Fe3Ni2 (space group #139), (110) facet, 7.1 Å thick layer | PBE | electron work function: 4.50 eV
ordered Hf0.75Zr0.25SnSe4, 2D form | PBEsol | electron work function: 5.87 eV